crystal & space group & theory & refractive index in the long-wavelength limit & optical permittivity ε$_{opt}$ & 589 nm refractive index & birefringence in the long-wavelength limit & optical anisotropy Δn (589 nm) & Abbe no. \\
\hline
CaFe(SO4)2 & C2/m & r2SCAN+U shifted to the HSE06 gap & 1.65 & 2.73 & 1.67 & 0.023 & 0.024 & 61 \\